DFT results

Crystal, Symmetry, System, Theory, Result
cubic Sn₂Ca₆NF, Fm3̄m, -, DFT-r2SCAN, highest Gamma-point phonon wavenumber of the calculated cell 433.3 cm^-1
Rb2PdH2, I4/mmm, -, DFT-PBEsol, volume 22.8 Å3/atom
cubic ZrAg₃NaTe₄, P4̄3m, -, DFT-r2SCAN, ΔH_f -0.62 eV per atom
Li2SrO2, P-3m1, -, DFT-r2SCAN, ΔH_f -2.36 eV per atom
cubic Ga₂Cd₆N, Fm3̄m, on the lattice of Mg6Ga2N, r²SCAN-L, density of states N(E) averaged over approximately E_F ± 0.2 eV 0.333 states/eV per atom
orthorhombic Cs₂SeS₂, Cmc2₁, -, PET-OMat-S (machine-learned potential), VRH shear modulus G 5.49 GPa; E_Hill 14.09 GPa; Poisson's ratio (Voigt–Reuss–Hill average) 0.284; longitudinal acoustic velocity (polycrystalline average) 2.242 km s⁻¹; transverse acoustic velocity v_T in polycrystalline form 1.231 km s⁻¹; Debye temperature from elastic constants 122.1 K
orthorhombic ZnCd₃STe₃, Amm2, -, TASK, average electron effective mass 0.17 m_0
trigonal SnNiAuIn, P3m1, -, optB88-vdW, ΔH_f -0.20 eV per atom
rhombohedral Zn₅S₃SeTe, R3m, -, PET-OMat-S (machine-learned potential), VRH shear modulus G 27.48 GPa; E_Hill 71.15 GPa; single-crystal elastic constant C11 94.28 GPa; single-crystal elastic constant C12 40.16 GPa; single-crystal elastic constant C13 34.30 GPa; single-crystal elastic constant C33 114.7 GPa
monoclinic PbZr₂GeS₆Se₂, Cm, -, HSE06+D3(BJ), calculated min. direct gap 1.306 eV
triclinic PdSe₂Br₆, P1̄, at 4 GPa, HSE06+D3, calculated min. direct gap 2.062 eV
tetragonal AlLuY₂O, P4/mmm, -, DFT-PBEsol, density of states N(E) averaged over approximately E_F ± 0.2 eV 0.580 states/eV per atom; VRH shear modulus G 56.75 GPa; E_Hill 141.2 GPa; single-crystal elastic constant C11 169.6 GPa; single-crystal elastic constant C12 38.51 GPa; single-crystal elastic constant C13 57.73 GPa